{"compound": "ordered W0.5Mo0.5Te2", "space_group": "Pmma", "system": "2D form, 2 monolayers", "method": "vdW-DF", "hole mass (harmonic mean over directions) [m_e]": 0.586}